Calculated properties

Gd-doped wurtzite GaN with Gd on 16.7% of cation sites, (0001) film with ε$_{xx}$ = ε$_{yy}$ = 0% in the film plane, one Ga$_{40}$Gd$_{8}$N$_{48}$ SQS supercell, all dipoles reversed together via the layered hexagonal structure
functional: LDA
remark: not checked against measurements
switching barrier: 455.4 meV per formula unit
energy of the reversed state relative to the start, with the dopants left in place: 4.2 meV per formula unit

one extra H2O molecule (intact or dissociated into two OH groups) in amorphous In-Ga-Zn-O (In:Ga:Zn = 2:1:3), at a site beside a void where it rests at charge 0 as two hydroxyls, with O bonded to Zn at 1.92 Å, Zn at 2.01 Å, In at 2.25 Å, and O bonded to Zn at 1.92 Å, Zn at 2.06 Å, Zn at 2.20 Å, Fermi level at the conduction band minimum, against water vapour
functional: HISS
remark: a learned potential made the glass; not checked against measurements, and a related check on crystals missed; without dispersion; one site in one model
formation energy (charge 0): -0.84 eV

scandium trialuminide, non-close-packed step running along [11-2] on the (111) surface, L12 structure, unreconstructed, one layer high, from the vicinal (243) surface with terraces 8.6 Å wide, lowest-energy edge termination in PBEsol at midway chemical potentials, whose least coordinated atom is Sc with 6 neighbours, with 0.33 more Sc atoms per period than the crystal and its terraces would have
functional: r2SCAN+rVV10 on rescaled PBEsol geometries
remark: such dipoles came out smaller than the few measured ones
step dipole moment per period (positive if it lowers the work function): 1.480 D

ZnInGaO4 in R3m, N on O's site, ordered model, (3 Ga + 1 Zn)-coordinated O site, charge -1
functional: HSE06
remark: its small supercell probably lowers the symmetry
distance from N to Ga (the 3 nearest Ga): 1.87 Å
stretching force constant between N and Ga (the 3 nearest Ga): 12.6 eV/Å²
distance from N to Zn (the nearest Zn): 2.29 Å
stretching force constant between N and Zn (the nearest Zn): -0.2 eV/Å²

Ca + Tl system (two neutral atoms in free space), zero of energy at infinitely separated atoms, lowest electronic state obtained
functional: scalar-relativistic LDA
remark: not checked against measurements; lacks spin-orbit coupling, which matters here
interaction energy (1 Å apart): 178.7 eV
interaction energy (1.1 Å apart): 118.8 eV
interaction energy (1.2 Å apart): 80.28 eV
interaction energy (1.3 Å apart): 54.91 eV
interaction energy (1.4 Å apart): 37.88 eV
interaction energy (1.5 Å apart): 26.18 eV

polar o-Hf$_{0.5}$Zr$_{0.5}$O$_{2}$ co-doped on the cation sublattice with Al (12.5%) and W (6.25%), fully relaxed (zero stress), one Hf$_{13}$Zr$_{13}$Al$_{4}$W$_{2}$O$_{64}$ SQS realization, single ferroelectric domain, Voigt axes 1 ∥ long lattice vector and 3 ∥ P counted from fluorite
functional: LDA
remark: not checked against measurements; uncertain, as one strain is very soft
piezoelectric constant d33: -3.9 pm/V
piezoelectric constant d31: -7.3 pm/V
piezoelectric constant d32: -2.5 pm/V
piezoelectric constant d15: -7.8 pm/V
piezoelectric constant d24: 8.3 pm/V

an isolated pair of neutral F and Kr atoms, lowest electronic state found, spin-unrestricted
functional: scalar-relativistic r2SCAN
expectation value of S² (1 Å apart): 0.75
expectation value of S² (1.1 Å apart): 0.75
expectation value of S² (1.2 Å apart): 0.75
expectation value of S² (1.3 Å apart): 0.75
expectation value of S² (1.4 Å apart): 0.75
expectation value of S² (1.5 Å apart): 0.75

OH⁻-mediated Si–N bond breaking in the Si(NH$_{2}$)$_{3}$-NHSi(NH$_{2}$)$_{3}$ cluster model of silicon nitride in water, 3 additional explicit H₂O, etchant at 1 mol L⁻¹, associative reaction path
functional: PBE0-D3(BJ)/SMD//B3LYP-D4
remark: this method missed its lab check; in ωB97M-V/SMD it lies below a neighboring minimum, so is no barrier from that side
Gibbs energy of the second transition state relative to the separated reactants (H transfer, 25 °C): 35.6 kJ/mol

dissociative attachment process e + MoSF → S⁻ + MoF in the gas phase
functional: CCSD(T)//ωB97X-D3(BJ)
remark: not checked against measurements; some of this molecule's thresholds have a large triples correction
thermochemical threshold energy at 0 K: 2.64 eV

silicon, complex formed by a substitutional C impurity and a monovacancy, net spin moment: 1 μB for charge -1, 0 μB for charge -2
functional: HSE06
remark: the spin is unsure
transition level above valence band (-1/-2): 1.02 eV
transition level below conduction band (-1/-2): 0.12 eV

gaseous MoCp2Cl, name: chlorobis(cyclopentadienyl)molybdenum
functional: binary-encounter-Bethe (BEB) theory on Hartree-Fock orbitals with an ωB97M-V threshold
remark: not checked against measurements; its ionization threshold is unsure; Hartree-Fock's electronic state may differ from DFT's
total electron-impact ionization cross section at 8 eV: 0.249 Å²
total electron-impact ionization cross section at 10 eV: 1.01 Å²
total electron-impact ionization cross section at 12 eV: 2.77 Å²
total electron-impact ionization cross section at 15 eV: 6.03 Å²
total electron-impact ionization cross section at 20 eV: 12.2 Å²
total electron-impact ionization cross section at 30 eV: 21.1 Å²

bare monoclinic HfO2(-111), ligand transfer O* + CCl4 → O-CCl3* + Cl*, which hands Cl to a top Hf atom (originally bonded to 6 O), 1.31 nm² cell
functional: rev-vdW-DF2//r2SCAN+rVV10
remark: not checked against measurements; the ligand ends on another atom
reaction energy (from the separated reactants to the product): -2.81 eV